First-principles data

Crystal & Case & Method & Remark & ΔEB(Ga 1s, initial state) with respect to the pristine-film Ga average [eV] & Initial-state chemical shift of the Ga 1s XPS binding energy from the same atom's defect-free value [eV] \\
\hline
amorphous In-Ga mixed oxide with a molar In-to-Ga ratio of 1:1 & Ga atom (bonded to 5 O; 3.51 Å from the defect) at an O vacancy holding one H (charge -1; as H on metal; the missing O was bonded to 1 In and 2 Ga; nearest metals In at 1.5 Å, Ga at 1.7 Å, Ga at 2.7 Å, Ga at 3.5 Å and In at 3.7 Å) & r2SCAN meta-GGA & not checked against measurements; a learned potential made the glass; metals trap two of the electrons, and in HSE06 such forms are almost never as stable as charge +1; without the cell's charged background, about 0.2 eV higher per unit of positive charge; with the core hole its sign may differ & -0.02 & -0.16 \\
amorphous Ga2O3 & Ga atom (bonded to 5 O; 3.96 Å from the defect) at interstitial H (charge +1; as a hydroxyl; nearest metals Ga at 2.3 Å, Ga at 2.4 Å, Ga at 2.4 Å, Ga at 2.8 Å and Ga at 3.0 Å) & r2SCAN meta-GGA & not checked against measurements; a learned potential made the glass; without the cell's charged background, about 0.2 eV higher per unit of positive charge; with the core hole its sign may differ & -0.02 & 0.08 \\
amorphous InGaZnO4 & Ga atom (bonded to 4 O; 3.98 Å from the defect) at interstitial H (charge +1; as a hydroxyl; nearest metals Zn at 2.3 Å, Zn at 2.6 Å, Zn at 2.6 Å, Zn at 2.7 Å and Ga at 2.8 Å) & r2SCAN meta-GGA & not checked against measurements; a learned potential made the glass; without the cell's charged background, about 0.2 eV higher per unit of positive charge; with the core hole its sign may differ & 0.09 & 0.04 \\
In-Ga-Zn oxide (amorphous, 1:3:2 metal atomic ratio) & Ga atom (bonded to 4 O; 3.54 Å from the defect) at interstitial H (charge -1; as H on metal; nearest metals Zn at 1.6 Å, In at 2.1 Å, Ga at 2.4 Å, Ga at 3.1 Å and Ga at 3.2 Å) & r2SCAN meta-GGA & not checked against measurements; a learned potential made the glass; usually not the lowest form at this charge; includes a lasting rearrangement of the glass; without the cell's charged background, about 0.2 eV higher per unit of positive charge; with the core hole its sign may differ & 0.05 & 0.11 \\
In-Ga-Zn oxide (amorphous, 1:2:1 metal atomic ratio) & Ga atom (bonded to 5 O; 2.95 Å from the defect) at interstitial H (charge -1; as a hydroxyl; nearest metals Ga at 2.4 Å, In at 2.5 Å, Ga at 2.8 Å, Ga at 2.9 Å and In at 3.0 Å) & r2SCAN meta-GGA & not checked against measurements; a learned potential made the glass; it may ionize in a larger cell; metals trap two of the electrons, and in HSE06 such forms are almost never as stable as charge +1; includes a lasting rearrangement of the glass; without the cell's charged background, about 0.2 eV higher per unit of positive charge; with the core hole its sign may differ & -0.07 & 0.19 \\
amorphous Ga-Zn mixed oxide with a molar Ga-to-Zn ratio of 2:1 & Ga atom (bonded to 4 O; 3.39 Å from the defect) at an O vacancy (charge 0; the missing O was bonded to 3 Ga; nearest metals Ga at 1.6 Å, Ga at 1.7 Å, Ga at 2.4 Å, Ga at 2.8 Å and Zn at 3.1 Å) & r2SCAN meta-GGA & not checked against measurements; a learned potential made the glass; includes a lasting rearrangement of the glass; with the core hole its sign may differ & -0.07 & -0.06 \\